Computed values

| crystal | space group | case | method | remark | result |
|---|---|---|---|---|---|
| alpha-lanthanum metaborate | - | Se_O (site 1 of 3), 1/36 substitution | HSE | - | energy of substitution 5.6 eV |
| calcium palladium silicide Ca2Pd3Si | R-3m, No. 166 | Ge_Si, Ge doping level: 25% | MS1 | - | DOS within ~0.4 eV of EF 0.348 states/eV per atom |
| ZrPd4Zn5 intermetallic | P4/mmm, No. 123 | V_Pd^× (next to 5 Pd, 8 Zn and 1 Zr), 40-atom supercell | r2SCAN+SOC | - | DOS within ~0.4 eV of EF 0.425 states/eV per atom |
| CoAg2Cu3 intermetallic | P-3m1, No. 164 | (10-10) surface, film thickness 4.6 Å | r²SCAN | - | E_surf 1.3 J/m2 |
| PdNi4Cu3 intermetallic | P2/c, No. 13 | - | r²SCAN | - | lattice parameter a 4.352 angstrom; b-axis length 5.131 angstrom; lattice parameter c 8.376 angstrom |
| Zr6CuGa2 intermetallic | P31m, No. 157 | Cd_Ga, 1/12 substitution | r²SCAN | - | DOS within ~0.4 eV of EF 1.055 states/eV per atom |
| Rh4Pt | I4/m | (101) surface, 9.7 Å film | r²SCAN | - | work function φ 4.7 eV |
| tin platinum germanide SnPtGe | F-43m, No. 216 | As_Ge, 1/8 substitution | GGA-PBEsol | - | energy of substitution 0.4 eV |
| Ta4MoCr intermetallic | P4/mmm, No. 123 | (110) surface, film thickness 11.2 Å | HSE | - | DOS within ~0.2 eV of EF 0.585 states/eV per atom |
| Ca2Nb2O7 | Fd-3m | Fe substituting for Nb, 1 in 8 | vdW-DF2 | - | net magnetic moment of the simulation cell (spin only) 2.998 μ_B; largest atomic spin magnetic moment 2.182 μ_B |
| zinc monoxide (ZnO) | P3m1, No. 156 | V_O^× (site 1 of 6), oxygen-rich, 36 atoms/cell | r²SCAN | - | formation energy 4.1 eV |
| Sc8As4S3 | C2/m | - | r2SCAN-L | doubtful: it includes the strain energy of another functional's geometry | ΔHf -1.6 eV atom⁻¹ |
| ordered Hg0.8Zn0.2Se | I-4m2, No. 119 | Ag_Zn, 1/5 substitution | GGA-PBEsol | doubtful | net magnetic moment of the simulation cell (spin only) 0.394 μ_B; largest atomic spin magnetic moment 0.046 μ_B |
| yttrium scandium hafnium carbide YSc2Hf3C6 | C2/m, No. 12 | - | r²SCAN | - | DOS within ~0.4 eV of EF 0.469 states/eV per atom |
| InAl2P2As | P63mc, No. 186 | - | HSE | - | theoretical VBM–CBM gap 1.5 eV |
| CaMg4Pd2 | P42/mnm | Cd substituting for Mg, 1 in 16 | GGA-PBEsol | - | energy of substitution -0.1 eV |
| In2BSb3 | I-4m2 | - | GGA-PBEsol | - | compression modulus 54 GPa |
| Ca3HfPd4 intermetallic | P4/mmm, No. 123 | Ti_Hf, 1/4 substitution | r²SCAN | - | DOS within ~0.4 eV of EF 0.495 states/eV per atom |
| Pb7F12Cl2 | P-6, No. 174 | V_F^× (1-fold site), 42-atom supercell | DD-RSH-CAM | - | theoretical maximum bandgap in the neighbourhood of the Fermi energy 3.702 eV; theoretical gap between the highest occupied and lowest unoccupied levels 1.943 eV; net magnetic moment of the simulation cell (spin only) 1 μ_B; largest atomic spin magnetic moment 0.143 μ_B |
| ordered TiSi0.75Ge0.25 | P2/m, No. 10 | V_Ge^×, 32-atom supercell | optB88-vdW | - | DOS within ~0.4 eV of EF 0.678 states/eV per atom |
| hafnium titanium aluminum carbide Hf2Ti3Al2C3 | R-3m, No. 166 | V_C^× (next to 6 Ti), 40-atom supercell | r²SCAN | - | DOS within ~0.4 eV of EF 0.374 states/eV per atom |
| Pb4SSe2Te | R3m, No. 160 | - | GGA-PBEsol | - | C33 74.43 GPa; C44 47.63 GPa; Poisson's ratio (Voigt–Reuss–Hill average) 0.263; longitudinal wave velocity of the polycrystalline aggregate 3.344 km/s; transverse sound velocity vt of the polycrystalline aggregate 1.898 km/s; Debye temperature from elastic wave velocities 204.8 K |
| yttrium gallium iodide YGaI4 | C2/m, No. 12 | - | rVV10 | - | compression modulus 15 GPa |
| Li6Ba4TaNbN8 | C2, No. 5 | - | HSE | - | cell volume per atom 15 A^3/atom |